Calculated properties

r²SCAN+rVV10 gives the etch step *GaCl2 + *N + HF(g) + HF(g) → *GaCl2-F + *N-H + HF(g) (HF splitting its H-F bond over GaCl2 and N, with a second HF as the proton's relay) on GaN(0001), with three Cl for every four top Ga atoms (1.05 nm^2 surface supercell) (remark: not checked against measurements; a higher saddle may lie on the way; other bonds change too; the polar slab has an unscreened field; the product isn't quite the equation's; the saddle covers only a later part of the step; the saddle covers only part of the step) a reverse barrier from an intermediate of 0.78 eV. ωB97M-V//r²SCAN+rVV10 with a CCSD(T) cluster correction predicts that the reaction O-H* + SiMe3(NC4H8) → O-SiMe3* + pyrrolidine (first ligand exchange) on alpha-cristobalite SiO2 (101) surface, single silanol coverage 4.9 /nm² (periodic surface cell, 1.63 nm²) (remark: r2SCAN+rVV10 missed its lab check on barriers; a higher saddle may lie on the way; a lower path may exist; the by-product is still bonded) has a reverse barrier from the adsorbed products of 0.03 eV. HSE06-D3(BJ)//r²SCAN+rVV10 gives the etch step (*Si)2(*SiH)SiH + HF(g) + NH3(g) → (*Si)2(*SiH)SiF + H2(g) + NH3(g) (HF replacing H, with NH3 as the proton's relay) on Si(100)-(2×1), with one H on each dimer atom (1.18 nm² cell) (remark: r2SCAN+rVV10 missed its lab check on barriers; a barrierless path may exist; a higher saddle may lie on the way; the saddle covers only a later part of the step; the saddle covers only part of the step) a reverse barrier from the adsorbed products of 0.98 eV. HSE06 hybrid DFT gives V_O near the interface of HfO2/SiO2 on Si0.75Ge0.25(001) pseudomorphically strained to Si (0.7 Å into the amorphous SiO2 from interface 1, the upper (001) face of Si0.75Ge0.25 against SiO2, total charge +1, reaction: among the atoms of Si-H-Si, a step that breaks Si-H and forms Si-Si and O-H) (remark: one path at one site in one model; a more direct path may be much lower; the products have a lower arrangement; not checked against measurements) an E_TS − E_FS of 1.41 eV. RPBE predicts that a Si•(O₂Si) dangling bond near the Si(110)/SiO2 boundary (1.4 Å into the amorphous SiO2 from interface 1, total charge 0, reaction: Si• + H2O → Si-OH + H) (remark: one path at one site in one model; the released atom ends up bonded, not free; an end point may not be fully relaxed; more than one step, with one saddle converged; not checked against measurements) has an E_TS − E_FS of 0.97 eV. HSE06 hybrid DFT gives a regular indium–oxygen bond near the interface of amorphous SiO2 deposited on amorphous InGaZnO4 (model 2) (0.4 Å into the amorphous SiO2 from interface 1, total charge 0, reaction: In-O + H2O → In-OH + H-O) (remark: one path at one site in one model; the bonds that change differ from those named; an end point may not be fully relaxed; may include a change elsewhere in the stack; not checked against measurements) an E_TS − E_FS of 0.20 eV. RPBE//r²SCAN+rVV10 predicts that the etch step F(g) → F (on the site's own Si), with the surface's Ge-Si (the named bond) parted (the first reaction of F• near the Si-Ge dimer bond of (*Ge)2(*GeF)SiF) on Si0.5Ge0.5(100)-(2×1), with one F on each dimer atom (at a site where one Si atom starts bonded to F at 1.59, Ge at 2.38, Ge at 2.39, Ge at 2.46 Å, 1.22 nm² cell) (remark: r2SCAN+rVV10 missed its lab check on barriers; a barrierless path may exist; a lower path may exist; another bond may react more easily; its electronic state is in doubt; one random arrangement of the alloy; semilocal DFT tends to lower or remove radicals' barriers; the etchant has already bound at the start; the saddle covers only part of the step; the saddle may be that of another motion) has an E_b,rev of 1.49 eV. r2SCAN meta-GGA predicts that a dangling bond of Ge3≡Ge• type near the Ge(001)/GeO2 interface (1.5 Å into the Ge from interface 2, total charge +1, reaction: Ge-H + H in a bond of the channel → bare Ge + H2) (remark: one path at one site in one model; not checked against measurements) has an E_TS − E_FS of 0.75 eV.